Computed values

## K3Cu3P2 [R-3m]
r2SCAN+rVV10 results
modulus of rigidity: 15 GPa
Young's modulus: 39 GPa

## ordered InAs0.25P0.75 [I-42m]
r²SCAN results
modulus of rigidity: 33 GPa
Young's modulus: 85 GPa